DFT (PBEsol) predicts that BaPdP (P63/mmc) has a heat of formation of -0.98 eV per atom.
BEEF-vdW gives Sc4AuIn3 (P4/mmm) (remark: doubtful: it includes the strain energy of another functional's geometry) a heat of formation of -0.45 eV per atom.
TM predicts that AgCd2AlTe4 (#121) (+3% biaxial strain in the (001) plane, other dimensions held) has an E_strain of 15.21 meV per atom and a mean in-plane stress (negative in compression) of 2.497 GPa.
HSE06 hybrid DFT gives V4ReMo3 (#69) a compression modulus of 266 GPa.
DFT (PBEsol) predicts that HfMoGa (I4mm) has a V/N of 16.8 Å³/atom.
MACE-MPA-0 (machine-learned potential) predicts that LaLuNb2O8 (I-4) (remark: doubtful: the cell and its end members may not have kept one structure) has an E_mix (ref. LaNbO4 and LuNbO4, both I41/a) of 26.07 meV per atom.
PET-MAD-S 1.6 (machine-learned potential) gives B7P2As3Sb2 (#160) (+1.2% biaxial strain in the (11-20) plane) a V/N of 14.6 Å³/atom.
MACE-MPA-0 (machine-learned potential) predicts that CuInSiSe4 (I-4) (remark: without LO-TO splitting) has an ω_max(Γ) of 386 cm-1.
DFT (PBEsol) gives CdMgSSe (#8) a conduction-band effective mass of 0.16 m_0.
r2SCAN meta-GGA predicts that Ba2N2Br (#15) (-2.4% uniaxial strain along [100], other dimensions held) has an electronic density of states near the Fermi level (within about 0.2 eV) of 0.442 states/eV per atom, an E_strain of 3.090 meV per atom and a stress along the uniaxial loading direction (positive for tension) of -1.694 GPa.
PET-OMAD-S (machine-learned potential) predicts that Pb5S4Se (#139) has a compression modulus of 53 GPa.
DFT (PBEsol) predicts that Pb2AlTaO6 (Fm-3m) (at 6 GPa) (remark: without LO-TO splitting) has an ω_max(Γ) of 860 cm-1.
DFT-LDA gives TaPd6Zn (#123) (remark: doubtful: it includes the strain energy of another functional's geometry) a heat of formation of -0.48 eV per atom.
DFT (PBEsol) predicts that CaSc2ZrO6 (#148) has a heat of formation of -3.44 eV per atom.
r2SCAN meta-GGA gives ZnCd2Hg3Te6 (#156) a D_calc of 6.704 g/cm³, a ⟨dNN⟩ of 2.792 Å, an a-axis lattice constant of 4.589 Å, a c lattice constant of 22.52 Å and a ⟨d⟩ from the Zn site to its 4 NNs of 2.725 Å.
r2SCAN meta-GGA gives Zn2ZrN2 (#164) a heat of formation of -0.69 eV per atom.
r2SCAN meta-GGA gives ScTaO4 (P21/c) an aggregate shear-wave velocity VS of 3.981 km/s and a θD from elastic constants of 578.1 K.
SevenNet-l3i5 (machine-learned potential) predicts that Cs2Rb4OTe2 (#12) has a highest zone-center phonon frequency of the computed cell of 218.2 cm-1 and an E_mix (ref. Cs6OTe2 and Rb6OTe2, both P-3m1) of 2.173 meV per atom.
vdW-DF-cx gives LaYO2BrI (#44) a V/N of 22.4 Å³/atom.
r2SCAN+rVV10 gives Hg3SSe2 (#15) a conduction-band effective mass of 0.27 m_0.
MVS gives ScAl5N6 (#157) (remark: doubtful) a hole conductivity effective mass (directional harmonic mean) of 1.177 m_0.
HSE06 hybrid DFT predicts that LuGa2AlO6 (#148) (remark: without LO-TO splitting) has an ω_max(Γ) of 702 cm-1.
MACE-MPA-0 (machine-learned potential) gives TaNi2Ag (P4/mmm) (on the lattice of VNi2Ag) (remark: without LO-TO splitting) an ω_max(Γ) of 231 cm-1.
r2SCAN meta-GGA predicts that BaCa2SeO6 (#148) (+2% biaxial strain in the (0001) plane, other dimensions held) has a calculated band-gap energy of 2.96 eV.